tetragonal Ag5Cu4 in I4mm, No. 107, neutral vacancy on the Ag sublattice (site 1 of 5), 36-atom simulation cell by HSE12 -> density of states within about 0.4 eV of the Fermi level 0.221 states/eV per atom